First-principles data

At the r2SCAN+rVV10 level, the reaction Si-OH + CH3OH → Si-OCH3 + H2O of one molecule with one Si-OH bond in amorphous SiO2 with one OH group to six Si (modelled as Si36O75H6) (at one 1.61 Å bond picked for a low transition state, with the attacked Si bonded to 4 O, and the leaving O to 1 H and 1 Si at an angle of 121° to the bond, at the transition state) (remark: the glass is a bond-switching model; the highest of 2 saddles) shows a Bader effective charge of the Si being attacked of 3.26 e, a q_Bader(leaving O) of -1.42 e, a Bader charge of the oxygen from the molecule of -1.33 e and an atoms-in-molecules (AIM) net charge of the transferred hydrogen of 0.66 e. According to r2SCAN+rVV10, the reaction Si-C + CH3OH → Si-OCH3 + H-C of one molecule with one Si-C bond in a-SiC:H with 42 at.% H (modeled as Si40C44H60) (transition state, typical 1.89 Å bond, attacked Si [4 C], leaving C [2 H, 2 Si, 105°, 107° and 115° to the bond]) (remark: the glass is a bond-switching model; the highest of 2 saddles; a higher saddle may lie on the way) has a Bader effective charge of the Si being attacked of 2.61 e, a q_Bader(leaving C) of -0.69 e, a Bader charge of the oxygen from the molecule of -1.28 e and an atoms-in-molecules (AIM) net charge of the transferred hydrogen of 0.04 e. According to r2SCAN+rVV10, the reaction Si-O + NH3 → Si-NH2 + H-O of one molecule with one Si-O bond in amorphous SiO2 (low density) (transition state for attack on a representative 1.63 Å Si–O bond, attacked Si coordinated by 4 O, leaving O by 2 Si at 127° to that bond) (remark: the glass is a bond-switching model) has a Bader effective charge of the Si being attacked of 3.21 e, a q_Bader(leaving O) of -1.52 e, a Bader charge of the nitrogen from the molecule of -1.55 e and an atoms-in-molecules (AIM) net charge of the transferred hydrogen of 0.64 e. At the r2SCAN+rVV10 level, the reaction Si-N + CH3OH → Si-OCH3 + H-N of one molecule with one Si-N bond in a-SiBCN containing 8 at.% H (Si28B24N54C8H10 cell) (in the pre-reactive complex formed at one typical 1.75 Å bond, where the Si to be attacked has 4 N neighbours in the host and the leaving N binds 3 Si at 99° and 125° to that bond) (remark: the glass is a bond-switching model) shows a Bader effective charge of the Si being attacked of 3.11 e, a q_Bader(leaving N) of -2.32 e, a Bader charge of the oxygen from the molecule of -1.19 e and an atoms-in-molecules (AIM) net charge of the transferred hydrogen of 0.62 e.